{"compound": "InAuS2", "space_group": "Pnma", "method": "r2SCAN+rVV10", "principal EFG component Vzz at the Au site [×10²¹ V/m²]": -49.4, "gold electric field gradient (EFG) asymmetry parameter": 0.14, "unsigned quadrupole coupling constant (QCC) of Au [MHz]": 654, "highest Au NQR frequency [MHz]": 328}
{"compound": "IrMn2", "space_group": "Pnma", "method": "DFT-r2SCAN", "principal EFG component Vzz at the Ir site [×10²¹ V/m²]": 7.30, "iridium electric field gradient (EFG) asymmetry parameter": 0.21, "unsigned quadrupole coupling constant (QCC) of Ir [MHz]": 144, "highest Ir NQR frequency [MHz]": 72.6}
{"compound": "PtY3", "space_group": "Pnma", "method": "DFT-r2SCAN", "principal EFG component Vzz at the Pt site [×10²¹ V/m²]": 31.0, "platinum electric field gradient (EFG) asymmetry parameter": 0.58}
{"compound": "PtEr3", "space_group": "Pnma", "method": "DFT-r2SCAN", "principal EFG component Vzz at the Pt site [×10²¹ V/m²]": 27.9, "platinum electric field gradient (EFG) asymmetry parameter": 0.52}
{"compound": "IrBa2O3", "space_group": "Immm", "method": "DFT-r2SCAN", "principal EFG component Vzz at the Ir site [×10²¹ V/m²]": -13.3, "iridium electric field gradient (EFG) asymmetry parameter": 0.24}
{"compound": "Pd5PtSn4", "space_group": "Immm", "method": "DFT-r2SCAN", "principal EFG component Vzz at the Pt site [×10²¹ V/m²]": 3.41, "platinum electric field gradient (EFG) asymmetry parameter": 0.81}
{"compound": "HgBaCsBr5", "space_group": "C2/c", "method": "r2SCAN+rVV10", "principal EFG component Vzz at the Hg site [×10²¹ V/m²]": -9.71, "mercury electric field gradient (EFG) asymmetry parameter": 0.42, "unsigned quadrupole coupling constant (QCC) of Hg [MHz]": 90.9, "highest Hg NQR frequency [MHz]": 46.8}
{"compound": "AlBa2Ge", "space_group": "P21/m", "method": "DFT-r2SCAN", "principal EFG component Vzz at the Al site [×10²¹ V/m²]": -1.15, "aluminum electric field gradient (EFG) asymmetry parameter": 0.69, "unsigned quadrupole coupling constant (QCC) of Al [MHz]": 4.06, "highest Al NQR frequency [MHz]": 1.13, "principal EFG component Vzz at the Ge site [×10²¹ V/m²]": -3.19, "germanium electric field gradient (EFG) asymmetry parameter": 0.60}
{"compound": "Ta3Mo2Ir", "space_group": "P4/mmm", "method": "DFT-r2SCAN", "principal EFG component Vzz at the Ir site [×10²¹ V/m²]": -27.3, "iridium electric field gradient (EFG) asymmetry parameter": 0.00}
{"compound": "GaAuSr2", "space_group": "P21/m", "method": "DFT-r2SCAN", "principal EFG component Vzz at the Au site [×10²¹ V/m²]": -37.3, "gold electric field gradient (EFG) asymmetry parameter": 0.33, "unsigned quadrupole coupling constant (QCC) of Au [MHz]": 493, "highest Au NQR frequency [MHz]": 251}
{"compound": "La3Ni2O6", "space_group": "I4/mmm", "method": "r2SCAN+U", "principal EFG component Vzz at the Ni site [×10²¹ V/m²]": 9.03, "nickel electric field gradient (EFG) asymmetry parameter": 0.00, "unsigned quadrupole coupling constant (QCC) of Ni [MHz]": 35.4, "highest Ni NQR frequency [MHz]": 17.7}
{"compound": "Ga2CuPt4Ni", "space_group": "P4/mmm", "method": "DFT-r2SCAN", "principal EFG component Vzz at the Pt site [×10²¹ V/m²]": -11.2, "platinum electric field gradient (EFG) asymmetry parameter": 0.09}
{"compound": "Ir2Y3Si4", "space_group": "C2/m", "method": "DFT-r2SCAN", "principal EFG component Vzz at the Ir site [×10²¹ V/m²]": 23.0, "iridium electric field gradient (EFG) asymmetry parameter": 0.85, "unsigned quadrupole coupling constant (QCC) of Ir [MHz]": 454, "highest Ir NQR frequency [MHz]": 253}
{"compound": "CoPt2", "space_group": "Cmcm", "method": "DFT-r2SCAN", "principal EFG component Vzz at the Co site [×10²¹ V/m²]": -3.63, "cobalt electric field gradient (EFG) asymmetry parameter": 0.34, "unsigned quadrupole coupling constant (QCC) of Co [MHz]": 36.9, "highest Co NQR frequency [MHz]": 7.80}
{"compound": "Rh2IrPt2", "space_group": "Immm", "method": "DFT-r2SCAN", "principal EFG component Vzz at the Rh site [×10²¹ V/m²]": 0.24, "rhodium electric field gradient (EFG) asymmetry parameter": 0.66, "principal EFG component Vzz at the Ir site [×10²¹ V/m²]": -0.97, "iridium electric field gradient (EFG) asymmetry parameter": 0.31, "unsigned quadrupole coupling constant (QCC) of Ir [MHz]": 19.2, "highest Ir NQR frequency [MHz]": 9.74}
{"compound": "Sn4IrNiCa2", "space_group": "Amm2", "method": "DFT-r2SCAN", "principal EFG component Vzz at the Ir site [×10²¹ V/m²]": -10.7, "iridium electric field gradient (EFG) asymmetry parameter": 0.68}
{"compound": "AuCuBr4", "space_group": "C2/c", "method": "r2SCAN+rVV10", "principal EFG component Vzz at the Au site [×10²¹ V/m²]": -3.72, "gold electric field gradient (EFG) asymmetry parameter": 0.91}
{"compound": "In2IrCoLa6", "space_group": "I4/mmm", "method": "DFT-r2SCAN", "principal EFG component Vzz at the Ir site [×10²¹ V/m²]": 6.84, "iridium electric field gradient (EFG) asymmetry parameter": 0.00}
{"compound": "IrLa3Si3", "space_group": "C2/m", "method": "DFT-r2SCAN", "principal EFG component Vzz at the Ir site [×10²¹ V/m²]": 9.40, "iridium electric field gradient (EFG) asymmetry parameter": 0.09, "unsigned quadrupole coupling constant (QCC) of Ir [MHz]": 185, "highest Ir NQR frequency [MHz]": 92.8}
{"compound": "YAgAuSi2", "space_group": "I-4m2", "method": "DFT-r2SCAN", "principal EFG component Vzz at the Au site [×10²¹ V/m²]": -10.8, "gold electric field gradient (EFG) asymmetry parameter": 0.00}
{"compound": "AuCuTl2Cl6", "space_group": "I4/mmm", "method": "r2SCAN+rVV10", "principal EFG component Vzz at the Au site [×10²¹ V/m²]": -1.92, "gold electric field gradient (EFG) asymmetry parameter": 0.00, "unsigned quadrupole coupling constant (QCC) of Au [MHz]": 25.4, "highest Au NQR frequency [MHz]": 12.7}
{"compound": "IrLa2SrO6", "space_group": "P21/c", "method": "DFT-r2SCAN", "principal EFG component Vzz at the Ir site [×10²¹ V/m²]": -32.1, "iridium electric field gradient (EFG) asymmetry parameter": 0.28, "unsigned quadrupole coupling constant (QCC) of Ir [MHz]": 634, "highest Ir NQR frequency [MHz]": 321}
{"compound": "PuOsB4", "space_group": "Cmmm", "method": "DFT-r2SCAN", "principal EFG component Vzz at the Os site [×10²¹ V/m²]": -6.11, "osmium electric field gradient (EFG) asymmetry parameter": 0.85, "unsigned quadrupole coupling constant (QCC) of Os [MHz]": 127, "highest Os NQR frequency [MHz]": 70.8}
{"compound": "PtRh5Sc6", "space_group": "Cmmm", "method": "DFT-r2SCAN", "principal EFG component Vzz at the Pt site [×10²¹ V/m²]": 1.77, "platinum electric field gradient (EFG) asymmetry parameter": 0.22}